## bcc Mo Σ11 (332)[1-10] symmetric tilt grain boundary containing Ru, one impurity atom per 0.93 nm²
DFT-r2SCAN results
remark: only its sign was checked against measurements
Rice-Wang embrittlement energy per solute atom, signed negative for embrittlers and positive for cohesion enhancers, solute at its lowest-energy site on either fracture surface: 0.54 eV
work of separation with solute minus that without, per area (solute at the most stable site of either fracture surface): 0.09 J/m2

## Cl substituting for Ti at the coincidence interface of C54 TiSi2(001) with Ti-terminated TiN(111), one solute per 1.38 nm² of interface, 7:19 surface-cell match, rotation angle 4.2°, TiN under -3.1% and -3.6% in-plane strain, a shortest, c longest
DFT-PBEsol results
remark: the same calculation in r2SCAN missed its lab check; an idealized interface, with no sites tried inside the TiN; the host has moments that may be an artifact; the interface was relaxed in a higher electronic state; the conductor would break within itself first
Rice-Wang strengthening energy per solute atom (positive = strengthening, negative = embrittling), solute remaining on the TiSi2 surface: -2.95 eV

## interstitial N at the coincidence interface of Al-terminated θ-CuAl2(001) with Ti(0001), Γ = 1/1.08 atoms/nm², 3:15 interface supercell, twisted by 15°, Ti lattice strained 0.1% and -3.6%
DFT-r2SCAN results
remark: this method missed its lab check; an idealized interface, with no sites tried inside the Ti; the partner has distorted; the host has moments that may be an artifact; the interface was relaxed in a higher electronic state; may not be fully relaxed; the conductor would break within itself first
solute-induced change in the work of separation per solute atom in the Rice-Wang model, solute on the Ti side after fracture (negative = embrittling): -0.38 eV
change in work of separation per unit area (solute on the Ti fracture surface): -0.06 J/m2

## Cu at the coincidence interface of Mo(110) with O-terminated α-quartz SiO2(0001), one solute atom per 1.19 nm², matched at 17:6 surface cells, rotated by 4.7°, SiO2 strained by -0.9% and -4.3%
DFT-PBEsol results
remark: the same calculation in r2SCAN missed its lab check; an idealized interface, with no sites tried inside the SiO2; the partner has distorted; the conductor would break within itself first; the fracture surfaces are metastable; the bare oxygen-rich face may have a lower form
solute-induced change in the work of separation per solute atom in the Rice-Wang model, solute on the Mo side after fracture (negative = embrittling): -0.99 eV

## Ag solute at the Cu(111)∥bcc-Ta(110) CSL interface, Γ = 1/0.78 atoms/nm², 14:10 interface supercell, twisted by 10.2°, Ta lattice strained 3.1% and -2.7%
DFT-PBEsol results
remark: the same calculation in r2SCAN missed its lab check; an idealized interface, with no sites tried inside the Ta; the conductor would break within itself first
solute-induced change in the work of separation per solute atom in the Rice-Wang model, solute on the Ta side after fracture (negative = embrittling): -0.59 eV

## Ti substituting for Si at the Σ11 (113)[1-10] symmetric tilt grain boundary in fluorite CoSi2, one solute atom per 0.94 nm²
RPBE results
remark: not checked against measurements; the fracture surfaces are metastable
Rice-Wang embrittlement energy per solute atom, signed negative for embrittlers and positive for cohesion enhancers, solute at its lowest-energy site on either fracture surface: -0.26 eV

## boron at the coincidence-lattice interface of rhodium (111) with the titanium-terminated (111) face of TiN, areal solute density 1/1.00 nm⁻², commensurate 16:13 surface cells, θ = 13.9°, ε(TiN) = -0.4%, -0.4%
RPBE results
remark: the same calculation in r2SCAN missed its lab check; an idealized interface, with no sites tried inside the TiN; the conductor would break within itself first
Rice-Wang strengthening energy per solute atom (positive = strengthening, negative = embrittling), solute remaining on the TiN surface: 1.27 eV

## Si at the Σ13 (31-40)[0001] STGB in hcp Ru, one impurity atom per 0.83 nm²
DFT-r2SCAN results
remark: only its sign was checked against measurements; the host has moments that may be an artifact
Rice-Wang ΔW_sep per solute, no solute migration to a better surface site after cleavage (< 0 embrittling): -0.21 eV
change in work of separation per unit area (solute left in its as-cleaved position): -0.04 J/m2

## interstitial H at the coincidence interface of Si-terminated CoSi2(111) with Ta-terminated WC-type TaN(0001), one solute atom per 0.86 nm², matched at 7:12 surface cells, rotated by 10.9°, TaN strained by -2.2% and -2.2%
DFT-PBEsol results
remark: the same calculation in r2SCAN missed its lab check; an idealized interface, with no sites tried inside the TaN; the conductor would break within itself first
Rice-Wang strengthening energy per solute atom (positive = strengthening, negative = embrittling), solute remaining on the CoSi2 surface: -0.13 eV

## O interstitial located at the Sigma 5 (310)[001] symmetric tilt boundary in L12-ordered Al3Sc, one impurity atom per 1.06 nm²
DFT-r2SCAN results
remark: not checked against measurements
Rice-Wang ΔW_sep per solute, no solute migration to a better surface site after cleavage (< 0 embrittling): -0.58 eV
change in work of separation per unit area (solute left in its as-cleaved position): -0.09 J/m2
ΔE_seg,FS of an interstitial solute from bulk Al3Sc, no solute repositioning after cleavage (negative if bound): -1.50 eV

## fcc Cu Σ13 (431)[-111] symmetric tilt grain boundary containing Mn, one impurity atom per 0.98 nm²
DFT-r2SCAN results
remark: only its sign was checked against measurements
Rice-Wang ΔW_sep per solute, no solute migration to a better surface site after cleavage (< 0 embrittling): 0.24 eV
change in work of separation per unit area (solute left in its as-cleaved position): 0.04 J/m2

## substitutional Zn at the Al site of the Σ5 (310)[001] symmetric tilt grain boundary in CsCl-type RuAl, one impurity atom per 0.84 nm²
RPBE results
remark: not checked against measurements
Rice-Wang ΔW_sep per solute, no solute migration to a better surface site after cleavage (< 0 embrittling): -0.19 eV

## carbon at the coincidence interface of iridium (111) with silicon-terminated 3C-SiC(111), areal solute density 1/0.77 nm⁻², commensurate 4:3 surface cells, θ = 30°, ε(SiC) = 1.9%, 1.9%
RPBE results
remark: the same calculation in r2SCAN missed its lab check; an idealized interface, with no sites tried inside the SiC; the conductor would break within itself first; includes a transfer of charge that parted faces wouldn't have
Rice-Wang strengthening energy per solute atom (positive = strengthening, negative = embrittling), solute remaining on the SiC surface: -1.02 eV

## C at the CSL interface of Ru(0001) with two graphene layers, 1 solute per 0.82 nm², 13:16 surface-cell coincidence, twist 13.9°, graphene strain -1% and -1%
rev-vdW-DF2 results
remark: the same calculation in r2SCAN missed its lab check; an idealized interface, with no sites tried inside the graphene
solute-induced change in the work of separation per solute atom in the Rice-Wang model, solute on the Ru side after fracture (negative = embrittling): -1.33 eV

## W substituting for Ni at the Σ3 (112)[1-10] symmetric tilt grain boundary in CsCl-type NiAl, one solute atom per 0.80 nm²
RPBE results
remark: not checked against measurements
Rice-Wang embrittlement energy per solute atom, signed negative for embrittlers and positive for cohesion enhancers, solute at its lowest-energy site on either fracture surface: 0.17 eV

## interstitial H at the coincidence interface of Al-terminated θ-CuAl2(001) with TiN(001), areal solute density 1/0.72 nm⁻², commensurate 1:4 surface cells, θ = 0°, ε(TiN) = 0.3%, 0.3%
RPBE results
remark: the same calculation in r2SCAN missed its lab check; an idealized interface, with no sites tried inside the TiN
Rice-Wang strengthening energy per solute atom (positive = strengthening, negative = embrittling), solute remaining on the CuAl2 surface: -0.03 eV

## silicon on Ru sites in the RuAl(110) / N-terminated TiN(111) coincidence interface, areal solute density 1/1.64 nm⁻², commensurate 13:21 surface cells, θ = 11.3°, ε(TiN) = 1.7%, -1.2%
DFT-r2SCAN results
remark: this method missed its lab check; an idealized interface, with no sites tried inside the TiN; the host has moments that may be an artifact; may not be fully relaxed
Rice-Wang strengthening energy per solute atom (positive = strengthening, negative = embrittling), solute remaining on the TiN surface: -0.36 eV
change in ideal work of separation per unit area on solute segregation, solute remaining on the TiN surface: -0.04 J/m2

## H at the coincidence interface of Ir(111) with Ta-terminated WC-type TaN(0001), one solute atom per 1.02 nm², matched at 16:13 surface cells, rotated by 13.9°, TaN strained by 2.7% and 2.7%
DFT-PBEsol results
remark: the same calculation in r2SCAN missed its lab check; an idealized interface, with no sites tried inside the TaN; the conductor would break within itself first
solute-induced change in the work of separation per solute atom in the Rice-Wang model, solute on the Ir side after fracture (negative = embrittling): -0.33 eV

## oxygen at the coincidence-lattice interface of copper (111) with the aluminum-terminated (0001) face of α-phase Al2O3, areal solute density 1/0.72 nm⁻², commensurate 13:4 surface cells, θ = 13.9°, ε(Al2O3) = -4.2%, -4.2%
DFT-PBEsol results
remark: the same calculation in r2SCAN missed its lab check; an idealized interface, with no sites tried inside the Al2O3; the cell's two interfaces act on each other across the thin layer; the fracture surfaces are metastable
solute-induced change in the work of separation per solute atom in the Rice-Wang model, solute on the Cu side after fracture (negative = embrittling): -0.12 eV

## H at the Σ9 (221)[1-10] symmetric tilt grain boundary in fcc Ir, one solute atom per 0.89 nm²
RPBE results
remark: only its sign in r2SCAN was checked against measurements
Rice-Wang ΔW_sep per solute, no solute migration to a better surface site after cleavage (< 0 embrittling): -0.75 eV

## chlorine on Mo sites in the tetragonal MoSi2(110) / Ti-terminated TiN(111) coincidence interface, areal solute density 1/0.71 nm⁻², commensurate 4:9 surface cells, θ = 0.1°, ε(TiN) = 0.9%, 0.6%
DFT-r2SCAN results
remark: this method missed its lab check; an idealized interface, with no sites tried inside the TiN; the conductor would break within itself first
Rice-Wang strengthening energy per solute atom (positive = strengthening, negative = embrittling), solute remaining on the TiN surface: -5.33 eV
change in ideal work of separation per unit area on solute segregation, solute remaining on the TiN surface: -1.21 J/m2

## ruthenium at the coincidence-lattice interface of copper (111) with the nitrogen-terminated (111) face of TiN, areal solute density 1/0.66 nm⁻², commensurate 4:3 surface cells, θ = 30°, ε(TiN) = -2.4%, -2.4%
DFT-r2SCAN results
remark: this method missed its lab check; an idealized interface, with no sites tried inside the TiN; the two sides sheared, so it depends on the coverage
solute-induced change in the work of separation per solute atom in the Rice-Wang model, solute on the Cu side after fracture (negative = embrittling): 0.23 eV
change in work of separation per unit area (solute on the Cu fracture surface): 0.06 J/m2

## Al substituting for Si at the (114)[1-10] symmetric tilt grain boundary in C11b WSi2, one solute atom per 0.82 nm²
DFT-PBEsol results
remark: not checked against measurements
Rice-Wang embrittlement energy per solute atom, signed negative for embrittlers and positive for cohesion enhancers, solute at its lowest-energy site on either fracture surface: 0.04 eV

## substitutional Si on the Sc site at the Al3Sc(111)/Ti(0001) coincidence interface, Γ = 1/0.87 atoms/nm², 1:4 interface supercell, twisted by 0°, Ti lattice strained -1.6% and -1.6%
DFT-r2SCAN results
remark: this method missed its lab check; an idealized interface, with no sites tried inside the Ti; the conductor would break within itself first
solute-induced change in the work of separation per solute atom in the Rice-Wang model, solute on the Ti side after fracture (negative = embrittling): 0.84 eV
change in work of separation per unit area (solute on the Ti fracture surface): 0.16 J/m2